First-principles data

formula & system & theory & remark & result \\
\hline
interstitial H in amorphous InGaZnO4 (cooled at 270 K/ps) & 168-atom sample no. 5 & HSE06 (relaxed in HSE06) & a learned potential made the glass; not checked against measurements; the RPA puts such levels lower in energy & depth of the (+1/-1) level below the conduction band edge with each charge state at its most stable site and only the hydride counted at -1 -0.59 eV; E$_{CBM}$ − ε(+1/-1), each charge state in its own ground-state site 0.07 eV \\
Sn_BV_N centre in freestanding single-layer hexagonal BN & - & dielectric-dependent range-separated hybrid r²SCAN & the conduction band edge is a weakly bound state; such values missed their lab check & donor ionization energy (+/0) 6.08 eV; E$_{CBM}$ - E(0/-) 1.85 eV \\
N dopant at the O site of amorphous In-Zn-O with cation ratio In:Zn = 1:1 & at the oxygen site whose three bonds to indium measured 2.08, 2.12 and 2.15 Å before defect formation & HISS & a learned potential made the glass; not checked against measurements, and a related check on crystals missed; a single hole may be bound too weakly; one site in one model; may include the glass's own relaxation & E$_{CBM}$ - E(0/-) 0.48 eV; acceptor ionization energy (0/-) 2.35 eV \\
F dopant at the O site of amorphous In-Zn-O with cation ratio In:Zn = 2:1 & on a host O site, original nearest neighbours Zn (2.07 Å), Zn (2.10 Å), In (2.17 Å) and In (2.32 Å) & HISS & a learned potential made the glass; not checked against measurements; one site in one model; includes a lasting rearrangement of the glass & E$_{CBM}$ - E(+/-) -1.24 eV \\
+2 charge state of the peroxide created when holes self-trap in amorphous 5:1:6 In-Ga-Zn oxide & within a few Å of an O site at E$_V$, initial d(O–Zn) = 1.87, 1.87, 1.93 Å & hybrid DFT (HSE06) & a learned potential made the glass; not checked against measurements, and a related check on crystals missed; one site in one model & E$_{CBM}$ - E(2+/0) 1.43 eV; E(2+/0) - E$_{VBM}$ 0.65 eV \\
nitrogen incorporated in place of oxygen in an amorphous oxide of In, Ga and Zn in the atomic ratio 3:2:1 & at an O site originally bonded to Ga at 1.88 Å, Zn at 2.15 Å, In at 2.17 Å, Ga at 2.25 Å & HSE06 (relaxed in HSE06) & a learned potential made the glass; not checked against measurements, and a related check on crystals missed; one site in one model & donor ionization energy (+/0) 1.24 eV; E$_{CBM}$ - E(0/-) 1.19 eV; E(+/-) - E$_{VBM}$ 1.31 eV; E(+/0) - E$_{VBM}$ 1.28 eV; acceptor ionization energy (0/-) 1.33 eV \\
nitrogen incorporated in place of oxygen in an amorphous oxide of In, Ga and Zn in the atomic ratio 1:1:4 & oxygen site, original nearest neighbors: Ga 1.82 Å, Zn 1.89 Å, Zn 1.92 Å & HISS & a learned potential made the glass; not checked against measurements, and a related check on crystals missed; one site in one model & E$_{CBM}$ - E(+/-) 1.26 eV; E(+/-) - E$_{VBM}$ 2.05 eV \\
O interstitial in amorphous In$_2$O$_3$ & at a site where it rests at charge 0 as a peroxide ion, with O bonded to In at 2.18 Å, In at 2.49 Å, In at 2.54 Å, and O bonded to In at 2.11 Å, In at 2.36 Å, In at 2.45 Å & DFT (r2SCAN) & a learned potential made the glass; not checked against measurements, and a related check on crystals missed; the RPA puts such levels lower in energy; one site in one model & E$_{CBM}$ - E(0/2-) 0.84 eV \\
interstitial O$_2$ molecule in 1:4:1 amorphous In-Ga-Zn oxide (ratio In:Ga:Zn) & at a site beside a void where it rests at charge 0 as a triplet O2 molecule, with O bonded to Zn at 2.37 Å, and O bonded to Zn at 2.50 Å & HSE06 (relaxed in HSE06) & a learned potential made the glass; not checked against measurements, and a related check on crystals missed; one site in one model & E$_{CBM}$ - E(0/2-) 0.68 eV; E$_{CBM}$ - E(0/-) 1.03 eV; E$_{CBM}$ - E(-/2-) 0.32 eV \\
nitrogen incorporated in place of oxygen in an amorphous oxide of In, Ga and Zn in the atomic ratio 10:1:1 & first shell of the O site before the defect is introduced: Zn at 2.03 Å, In at 2.13, 2.16 and 2.37 Å & HISS & a learned potential made the glass; not checked against measurements, and a related check on crystals missed; a single hole may be bound too weakly; one site in one model; includes a lasting rearrangement of the glass & donor ionization energy (+/0) 0.86 eV; E(+/0) - E$_{VBM}$ 2.05 eV \\
an O vacancy in amorphous Ga-Zn oxide (Ga:Zn = 5:1) & 174-atom sample no. 3 & HISS & a learned potential made the glass; not checked against measurements; corrected for the glass's own relaxation & E$_{CBM}$ − ε(+2/0), each charge state in its own ground-state site 0.56 eV \\
nitrogen incorporated in place of oxygen in an amorphous oxide of In, Ga and Zn in the atomic ratio 1:3:2 & 3-fold O site, pre-defect distances 1.84/1.85 Å to Ga and 1.99 Å to Zn & DD-PBE0 & a learned potential made the glass; not checked against measurements, and a related check on crystals missed; a single hole may be bound too weakly; one site in one model & donor ionization energy (+/0) 1.70 eV; E$_{CBM}$ - E(0/-) 1.36 eV; E(+/0) - E$_{VBM}$ 2.28 eV; acceptor ionization energy (0/-) 2.62 eV \\
V_O in amorphous In-Ga-Zn-O (In:Ga:Zn = 5:1:3 at. ratio) & mean over samples & DFT (r2SCAN) & a learned potential made the glass; not checked against measurements; the RPA puts such levels lower in energy; some of its traps are shallow in r2SCAN, and may ionise in a larger cell & E$_{CBM}$ − ε(+2/0), each charge state in its own ground-state site -0.67 eV \\
N dopant at the O site of amorphous In-Zn-O with cation ratio In:Zn = 1:3 & in place of an O atom that was bonded to four Zn atoms at 1.92, 1.96, 1.99 and 2.02 Å & HSE06 (relaxed in HSE06) & a learned potential made the glass; not checked against measurements, and a related check on crystals missed; the RPA puts such levels lower in energy; one site in one model & E$_{CBM}$ - E(+/-) 0.21 eV \\
O_i defect in amorphous In-Ga-Zn oxide, cation ratio In:Ga:Zn = 4:1:1 & at a site where it rests at charge 0 as a peroxide ion, with O bonded to Ga at 1.94 Å, Zn at 2.11 Å, In at 2.47 Å, and O bonded to In at 2.25 Å, In at 2.29 Å & DD-PBE0 & a learned potential made the glass; not checked against measurements, and a related check on crystals missed; one site in one model & E$_{CBM}$ - E(0/2-) 1.03 eV; E(0/2-) - E$_{VBM}$ 1.95 eV \\
an interstitial O2 molecule in amorphous In-Ga-Zn oxide (In:Ga:Zn = 1:2:1) & at a site beside a void where it rests at charge 0 as a triplet O2 molecule, with O bonded to no metal, and O bonded to no metal & HISS & a learned potential made the glass; not checked against measurements, and a related check on crystals missed; one site in one model & E$_{CBM}$ - E(0/2-) 0.86 eV; E$_{CBM}$ - E(0/-) 0.97 eV; E$_{CBM}$ - E(-/2-) 0.76 eV \\